Simulation summary

At the PET-OMat-S (machine-learned potential) level, Ca2Ni4AgP3 in P-4m2 shows an incompressibility of 112 GPa.